Computed values

## gas-phase dissociation Hf(OMe)4(SMe2)⁻ (in loosely held pieces) → Hf(OMe)3(SMe2)⁻ (as loosely held pieces) + OCH3
ωB97M-V//ωB97X-D3(BJ) results
remark: not checked against measurements
E_diss at 0 K: 4.92 eV

## gas-phase dissociation ScCp2H⁺ (rearranged) → ScCp2 + H⁺
ωB97M-V//ωB97X-D3(BJ) results
remark: not checked against measurements
E_diss at 0 K: 9.31 eV